Calculated properties

crystal & system & functional & remark & result \\
\hline
ZrNi2Si2 on Si(001) & - & r2SCAN & - & interfacial energy 1.13 J m-2 \\
tetragonal TiAl$_3$(112) on a 4H SiC(11$\bar{2}$0) substrate & - & r2SCAN+rVV10 with HSE06 band edges & this method failed a lab check: a barrier's change between two metals on one substrate & n-type SBH 1.64 eV; p-type SBH 1.50 eV \\
tetragonal Si$_3$Ge(112) [diamond structure (110)]/orthorhombic BaTiO$_3$(010) heterointerface & - & r2SCAN+rVV10 with HSE06 band edges & - & valence band offset E$_v$(Si$_3$Ge) − E$_v$(BaTiO$_3$) 3.16 eV; conduction band offset E$_c$(Si$_3$Ge) − E$_c$(BaTiO$_3$) 0.47 eV \\
a-HfSiO$_4$/NiSc interface & - & r2SCAN with HSE06 band edges & a learned potential made the glass; doubtful & p-type SBH 5.031 eV \\
Fm-3m LaSb(100) on P41212 TeO2(101) & - & r2SCAN+rVV10 & this method failed a lab check: work of separation & work of separation 0.92 J m-2 \\
cubic ZnSe(110)/defect chalcopyrite ZnIn$_2$Se$_4$(100) heterointerface & - & r2SCAN+rVV10 with HSE06 band edges & - & valence band offset E$_v$(ZnSe) − E$_v$(ZnIn$_2$Se$_4$) 0.09 eV; conduction band offset E$_c$(ZnSe) − E$_c$(ZnIn$_2$Se$_4$) 0.62 eV \\
AlSb(110) covered by Ni$_3$Sn$_4$ & - & r2SCAN with HSE06 band edges & this method failed its lab check & n-type SBH 0.97 eV; p-type SBH 0.60 eV \\
interface of PbTi$_{0.75}$Zr$_{0.25}$O$_3$ with KNbO$_3$, (001) orientation, at the in-plane lattice constant of GdScO$_3$ & - & a dielectric-dependent hybrid with spin–orbit coupling & this method failed a lab check: barrier for electrons & conduction band offset E$_c$(KNbO3) − E$_c$(PbTi0.75Zr0.25O3) -0.443 eV \\
O-terminated diamond(001) covered by TiB$_2$ & - & r2SCAN & - & interfacial energy -4.33 J m-2 \\
interface between Pd(111) and CaTiO$_3$(001) (orthorhombic perovskite structure) & - & r2SCAN+rVV10 & this method failed a lab check: a work of adhesion's change between two substrates & work of separation 1.21 J m-2; work of adhesion (lesser of the work of separation and twice the metal surface energy) 1.21 J m-2; contact angle 111 ° \\
interface between CuZn(110) and Ga$_2$O$_3$(01$\bar{1}$2) (corundum structure) & - & r2SCAN+rVV10 & this method failed a lab check: a work of adhesion's change between two substrates & work of separation 1.36 J m-2; work of adhesion (lesser of the work of separation and twice the metal surface energy) 1.36 J m-2; contact angle 99 ° \\
orthorhombic SrBi$_2$Ta$_2$O$_9$(110)/orthorhombic Sr$_2$Sn(101) heterointerface & - & r2SCAN+rVV10 with HSE06 band edges & - & valence band offset E$_v$(SrBi$_2$Ta$_2$O$_9$) − E$_v$(Sr$_2$Sn) -3.45 eV; conduction band offset E$_c$(SrBi$_2$Ta$_2$O$_9$) − E$_c$(Sr$_2$Sn) -0.24 eV \\
I41/amd HfSiO4(101) on F-43m InSb(110) & - & r2SCAN+rVV10 & - & work of separation 0.47 J m-2; shortest nearest-neighbour distance across the interface 2.38 Å; interfacial dipole shift -0.52 eV \\
rhombohedral Pt$_3$Te$_4$(0001) deposited on trigonal Te(10$\bar{1}$0) & - & r2SCAN+rVV10 & - & shortest nearest-neighbour distance across the interface 3.31 Å; interfacial dipole shift 0.04 eV \\
rhombohedral Al$_2$O$_3$(0001) deposited on tetragonal TiAl(101) & - & r2SCAN+rVV10 & an idealized interface; this method failed its lab check & ion-clamped inverse interfacial capacitance C$_i$⁻¹ -0.1 m²/F; EOT increase with ions held fixed 0.0 Å \\
interface between Ir(111) and Ti-terminated CaTiO$_3$(010) (orthorhombic perovskite structure) & - & r2SCAN+rVV10 with HSE06 band edges & - & n-type SBH 0.91 eV \\
monolayer MoS$_2$ stacked on monolayer GaS & - & r2SCAN+rVV10 with HSE06 band edges & this method failed a lab check: barrier for holes & valence band offset E$_v$(GaS) − E$_v$(MoS$_2$) -0.578 eV \\
interface of β-In$_{0.5}$Al$_{0.5}$GaO$_3$ with β-Ga$_{1.75}$Al$_{0.25}$O$_3$, (001) orientation, at the in-plane lattice constant of β-Ga$_2$O$_3$ & - & a dielectric-dependent hybrid with spin–orbit coupling & this method failed a lab check: barrier for holes & valence band offset E$_v$(β-In0.5Al0.5GaO3) − E$_v$(β-Ga1.75Al0.25O3) 0.195 eV \\
interface between Li(110) and V-terminated V$_3$Si(111) (A15 structure) & - & r2SCAN+rVV10 & - & work of separation 1.86 J m-2; contact angle 0 °; metal–substrate distance 1.66 Å \\
orthorhombic InS(010) deposited on rhombohedral KPrTe$_2$(0001) & - & r2SCAN+rVV10 & - & work of separation 0.29 J m-2; shortest nearest-neighbour distance across the interface 3.25 Å; interfacial dipole shift 2.48 eV \\
interfacial Mo_Ti in the C49-TiSi$_2$(010)/Si(001) contact & incorporated dose: 1.69x10^14 at/cm2 & HSE06 & the contact is strongly strained; an idealized interface; the same calculation in r2SCAN failed its lab check & energy change on moving the impurity from the main interface site to a substitutional Ti site in the second atomic plane of C49-TiSi$_2$ 0.00 eV; energy difference between X_Ti in bulk C49-TiSi$_2$ and the impurity at the main interface site (bulk minus interface) 0.88 eV \\
trigonal V$_6$C$_5$(0001) deposited on hexagonal WB$_2$(0001) & - & r2SCAN+rVV10 & - & work of separation 6.81 J m-2; shortest nearest-neighbour distance across the interface 2.10 Å; Φ(V$_6$C$_5$) − Φ(WB$_2$) 0.51 eV \\
monolayer BiOI stacked on monolayer In2Se3-oct & - & r2SCAN+rVV10 with HSE06 band edges & - & conduction band offset E$_c$(BiOI) − E$_c$(In$_2$Se$_3$-oct) 0.600 eV \\
P63/mmc Zr3Al3C5(0001) on F-43m CdTe(111)B & - & r2SCAN+rVV10 with HSE06 band edges & this method failed a lab check: a barrier's change between two metals on one substrate & n-type SBH 0.89 eV; p-type SBH 0.40 eV \\
Fd-3m Si(100) on Pa-3 RuSe2(100) & - & r2SCAN+rVV10 & - & work of separation 1.94 J m-2; shortest nearest-neighbour distance across the interface 2.30 Å; interfacial dipole shift 0.29 eV \\
tetragonal ZnGeAs$_2$(100)/cubic AlAs(100) heterointerface, fit 2 & - & r2SCAN+rVV10 & not checked against measurements & valence band offset E$_v$(ZnGeAs$_2$) − E$_v$(AlAs) 0.64 eV; conduction band offset E$_c$(ZnGeAs$_2$) − E$_c$(AlAs) -0.44 eV \\
tetragonal HfO$_2$(001) deposited on orthorhombic PdSe$_2$(001) & - & r2SCAN+rVV10 & - & work of separation 0.38 J m-2; shortest nearest-neighbour distance across the interface 2.76 Å; interfacial dipole shift 0.20 eV \\
Fm-3m Ir(100) on F-43m ZnTe(100) & - & r2SCAN+rVV10 with HSE06 band edges & this method failed a lab check: a barrier's change between two metals on one substrate & n-type SBH 1.88 eV; p-type SBH 0.15 eV \\
P63/mmc PtSb(10-10) on Pnnm InS(100) & - & r2SCAN+rVV10 & this method failed a lab check: work of separation & work of separation 0.53 J m-2 \\
P63/mmc Pt2B(0001) on Pmn21 TaIrTe4(001) & - & r2SCAN+rVV10 & - & work of separation 1.61 J m-2; shortest nearest-neighbour distance across the interface 2.67 Å; Φ(Pt$_2$B) − Φ(TaIrTe$_4$) 0.88 eV \\
SiC(110) (F$\bar{4}$3m) deposited on orthorhombic GdAlO$_3$(001) & - & r2SCAN+rVV10 & - & work of separation 3.65 J m-2; shortest nearest-neighbour distance across the interface 1.68 Å; interfacial dipole shift 2.02 eV \\
monolayer WTeS stacked on monolayer MoSeTe & - & HSE06 with r2SCAN's spin-orbit shift & - & theoretical energy gap of MoSeTe 1.592 eV; theoretical energy gap of WTeS 1.649 eV \\